When a sheet of MoReSe4 (Pmmn, #59) (1-layer) is calculated with HSE06+D3(BJ) (remark: doubtful: it includes the strain energy of another functional's geometry), the ΔHf is -0.29 eV atom⁻¹.

When neutral antisite calcium on the lanthanum sublattice (Ca_La) (site 1 of 2) in CaLa4Ag5 (P4/mmm, #123) (40-site supercell, all Δμ = 0 relative to the elemental phases) is calculated with SG4 (remark: doubtful: it includes the strain energy of another functional's geometry), the defect formation energy is -0.01 eV.

We ran v2-sregTM on the (100) face of CaPd2GeSi (I4mm, #107) (8.4 Å slab) and found that its work function φ is 4.12 eV.

When Zn2Al3InSi2N8 (C2, #5) is calculated with r2SCAN, the V/N is 10.9 Å³ per atom.